Computed values

WMoS4, sheet / DFT (PBE) / electron effective mass: 0.39 m_e
In₂Ge₂O₇ (Fd-3m, cubic) / PBE+D3(BJ) / electron effective mass: 0.19 m_e
Mo2SSe3 (P3m1), +2% biaxial strain in the (0001) plane, other dimensions held / rSCAN / electron effective mass: 0.64 m_e
GeSi2O6 (C2), +0.75% uniaxial strain along [001] / DFT (PBEsol) / electron effective mass: 0.54 m_e
Pb₃HfTi₂O₉ (Pm, monoclinic) / DFT (PBE) (remark: doubtful) / electron effective mass: 1.04 m_e
LaSnAlTiO6 (F-43m), +2% uniaxial strain along [111], other dimensions held / SCAN / electron effective mass: 1.57 m_e
GaSe, sheet / RPBE / electron effective mass: 0.16 m_e
MgZnSe2 (R-3m) / DFT (PBEsol) (remark: doubtful: the gap is so narrow that the bands may be inverted) / electron effective mass: 0.21 m_e
K₂SnBrClI₄ (I4mm, tetragonal) / r2SCAN+D3(BJ) / electron effective mass: 0.26 m_e
Ga₅AlAs₆ (P3m1, trigonal), -2.4% biaxial strain in the (0001) plane / PW91 / electron effective mass: 0.06 m_e
cotunnite-type CaF₂, -1% uniaxial strain along [010] / PBEsol+D3(BJ) / electron effective mass: 0.54 m_e
Lu₂ScAlO₆ (R-3, rhombohedral) / DFT (PBEsol) / electron effective mass: 0.53 m_e